{"compound": "GeBiSe3", "space_group": "P-31m", "method": "r2SCAN+rVV10", "calculated band gap [eV]": 0.62}
{"compound": "RhPb2", "space_group": "I4/mcm", "system": "lattice parameters set to RhSn2 values", "method": "HSE06 hybrid DFT", "calculated band gap [eV]": 0.00, "experiment": "unstrained RhPb2 (C16, I4/mcm): band gap 0 eV (a metal, no gap)"}